Simulation summary

| formula | symmetry | system | functional | remark | result |
|---|---|---|---|---|---|
| SbS2 | C2/m, #12 | freestanding sheet, layer count 4 | HSEsol | - | calculated direct band gap 1.647 eV |
| CaAl2O4 | P21/m, #11 | - | DD-r2SCANH | - | median optical excitation energy 16.10 eV |
| Ti3Fe2Al | P4/mmm, #123 | - | DFT (PBEsol) | - | DOS near EF (about ±0.4 eV) 0.784 states/eV per atom |
| KNO2(001) surface | P21/c, #14 | 13.4 Å thick film | MACE-MPA-0 (machine-learned potential) | - | E_surf 0.14 J m⁻² |
| V8Ru(101) surface | I4/mmm, #139 | 11.2 Å thick film | BLYP | doubtful: it includes the strain energy of another functional's geometry | E_surf 2.26 J m⁻² |
| Mg3V2O8 | Cmce, #64 | Bi incorporated on the Mg sublattice (Bi_Mg) (site 2 of 2), sublattice concentration 1/6 | PBEsol+SOC | - | total spin moment per cell 0.964 Bohr magnetons; largest atomic spin magnetic moment 0.400 Bohr magnetons; largest orbital moment magnitude on any atom 0.025 Bohr magnetons |
| Ni5Ge | Cmmm, #65 | - | HISS | doubtful: the cells may be in different spin or electronic states, so their differences needn't come from the stated change | net magnetic moment μ 0.58 μ_B/atom |
| Zr2AgAl2 | P4/mbm | neutral Ag-on-Zr antisite, 40-atom cell | DFT (PBEsol) | - | DOS near EF (about ±0.4 eV) 0.533 states/eV per atom |
| Ni6ZnGa8 | R-3, #148 | neutral Ga vacancy (V_Ga) (6-fold site), 30 atoms/cell | DFT (PBEsol) | - | DOS near EF (about ±0.4 eV) 0.424 states/eV per atom |
| TiMo2S3Se3 | Cm | - | r2SCAN+rVV10 | - | calculated E_gap 0.23 eV |
| GaAl5 | P-6m2 | Cu substituting for Ga, 1 in 4 | PBEsol+D3(BJ) | doubtful | DOS near EF (about ±0.4 eV) 0.362 states/eV per atom |
| Sr2ZrTiO6 | C2/m, #12 | Rb incorporated on the Sr sublattice (Rb_Sr), sublattice concentration 1/6 | DFT (r2SCAN) | - | unit-cell edge length a 9.857 angstrom; cell length b 5.696 angstrom; cell parameter along the c axis 5.709 angstrom; mean dopant-site bond length (CN = 5) 2.861 angstrom; per-atom volume change ΔV/V0 1.251 % |